Q: What does transition-state theory on optB88-vdW//r²SCAN+rVV10 (no better than guessing on published processes) give for the initial uptake of tricarbonyl(trimethylenemethane)ruthenium after the inhibitor acetylacetone (enol) (100 Pa; a full layer wherever it stays) on Pt(111) (clean) vs. a-SiO$_2$ (4.1 OH nm⁻²) (precursor pressure at the surface 10 Pa) (remark: r2SCAN+rVV10 missed its lab check on sticking probabilities; first steps on ideal surfaces, not a film's selectivity; one patch of a glass that a learned potential made; the limits are for a further step that takes 1 s or no time; the reference surface relaxed to a lower form; the slab has a lower form; this approach missed its lab check on selectivity; uptake on Pt(111) may be too high)?
A: The lower limit of log10 of the uptake-rate ratio Pt(111)/SiO$_2$ at 250 °C is -11.0, the lower limit of log10 of the uptake-rate ratio Pt(111)/SiO$_2$ at 350 °C is -9.3, the log10(uptake rate on Pt(111) / uptake rate on SiO$_2$) at 250 °C, upper limit is -8.7 and the log10(uptake rate on Pt(111) / uptake rate on SiO$_2$) at 350 °C, upper limit is -5.3.